Computed values

formula	space group	case	functional	average volume per atom [A^3/atom]
Ga2Ru3B2	Cmmm, orthorhombic	under uniaxial strain of +2.4% in the [001] direction	PET-OMAD-S (machine-learned potential)	11.3
Zn2Rh4HfSi	P4/mmm, tetragonal	-	PBEsol	13.8
PbAg2GeO4	P-6m2, hexagonal	-	PET-OMat-S (machine-learned potential)	16.6
InSc2YC	P4/mmm, tetragonal	-	PBEsol	19.9
Ga3AlAu4Zr4	P-43m, cubic	under uniaxial strain of +2% in the [001] direction	LDA+SOC	19.7
W3Se2Te4	P-6m2, hexagonal	-	rev-vdW-DF2	24.6
HgPbSe2	P-4m2	-	PBEsol	33.7
Pb4MgSe2Te3	I4mm	-	r²SCAN+rVV10	30.7
C15b Ni4YMg	-	-	PET-OMat-S (machine-learned potential)	14.2
Ge2S3H2	R-3, rhombohedral	at a pressure of 3 GPa	r²SCAN+D3(BJ)	17.8
W3Sc4S	Cmmm, orthorhombic	-	HSE06	19.1
ordered Mg0.625Zn0.375S	Pm, monoclinic	-	PBEsol	21.3
Sc2FeVO6	R3	-0.8% biaxial strain in the (0001) plane	PET-OMat-S (machine-learned potential)	11.2
Sn4GaMg3	Pmmm, orthorhombic	ε_biax = -0.5% in the (001) plane	r²SCAN	23.1
Hf2CrMn3	R-3m	+2.4% biaxial strain in the (10-10) plane	PET-OMat-S (machine-learned potential)	14.7
Mo4Nb	C2/m, monoclinic	-	PBEsol	15.7